Simulation summary

We ran PBEsol on cubic CdS [F-43m] (pure shear stress on the (111) plane in the [1-10] direction) (remark: not checked against measurements) and found that its engineering shear strain at peak shear stress is 31.5 %.